At the DFT-r2SCAN level, alpha-As4S4 shows a dE_g/dT near 300 K (fixed lattice, r2SCAN phonons) of -0.702 meV/K.
According to DFT-r2SCAN, orthorhombic Bi2SiO5 (space group Cmc21, #36) has a dE_g/dT near 300 K (fixed lattice, r2SCAN phonons) of -0.608 meV/K.
According to DFT-r2SCAN, chalcopyrite MgSnP2 has a dE_g/dT near 300 K (fixed lattice, r2SCAN phonons) of -0.485 meV/K.
According to DFT-r2SCAN, orthorhombic CaHfO3 (space group Pnma, #62) has a dE_g/dT near 300 K (fixed lattice, r2SCAN phonons) of -0.534 meV/K.
According to DFT-r2SCAN, Ca2Si5N8 (space group Cc) has a dE_g/dT near 300 K (fixed lattice, r2SCAN phonons) of -0.512 meV/K.